With PET-OMAD-S (machine-learned potential), we obtain for the (10-10) surface of 4H-SiC in P63mc (5.4 Å film, hydrogen-capped) an E_surf with the bulk solid and H₂ molecules as reference states of -0.030 J/m2.

With LDA, we obtain for TaNb2WO8 in P-1 (remark: doubtful: it includes the strain energy of another functional's geometry) a formation enthalpy of -2.90 eV atom⁻¹.

With TASK, we obtain for N at the O position (next to 2 Si and 1 Sn) in SnSi₃O₈ in Cmmm (12.5% N doping) a total magnetic moment per cell of 1 μ_B and a highest spin magnetic moment among all atomic sites of 0.330 μ_B.

With PBEsol, we obtain for a neutral La vacancy in hexagonal La2O3 in P-3m1 (30-atom cell) a highest spin magnetic moment among all atomic sites of 0.244 μ_B.

With PBE, we obtain for neutral Sn on the Ge site (site 3 of 7) in SnGe₇ in Pmm2 (32-atom supercell, Sn-rich conditions) a formation energy of 0.27 eV.

With SevenNet-0 (machine-learned potential), we obtain for Ta2NbVN4 in Amm2 a G_VRH of 133.6 GPa, an isotropic Young's modulus in the Voigt–Reuss–Hill (VRH) scheme of 354.5 GPa, a maximum zone-centre vibrational frequency of the computational cell of 559.4 1/cm, an excess enthalpy over a mechanical mixture of Amm2 TaNbN₂ and Amm2 TaVN₂ of 34.30 meV per atom, an isotropic Poisson ratio (VRH) of 0.327 and a longitudinal wave speed cL in a polycrystal of 6.884 km s⁻¹.

With PBEsol, we obtain for a (110)-oriented cubic gallium monoarsenide surface (film thickness 22.0 Å) an EA of 4.17 eV. When it is measured, the electron affinity is 4.07 eV (single crystal, (110) face, photoelectric threshold minus gap).

With SevenNet-0 (machine-learned potential), we obtain for LaY₂NbO₇ in Cmcm a V/N of 14.0 Å^3/atom.

Calculations on a sheet of SnGeS2 in Pmc21 (2 layers) with LDA (remark: doubtful) yield an EA of 4.25 eV.

With revPBE, we obtain for a (001) film of CdO (about 12 Å thick) (remark: doubtful) a density of electronic states g(E) within roughly 0.2 eV on either side of the Fermi level of 0.049 states/eV per atom.

With LDA, we obtain for PbGe3Se4 in I4/mmm (remark: doubtful: the cell and its end members may not have kept one structure) an excess enthalpy over a mechanical mixture of I4/mmm PbSe and I4/mmm GeSe of 51.38 meV per atom.

Calculations on a (112̄0)-oriented Ga₅PAs₄ surface in R3m (film thickness 6.0 Å) with r2SCAN+D3(BJ)-ATM (remark: doubtful: it includes the strain energy of another functional's geometry) yield a surface energy σ of 0.89 J/m2.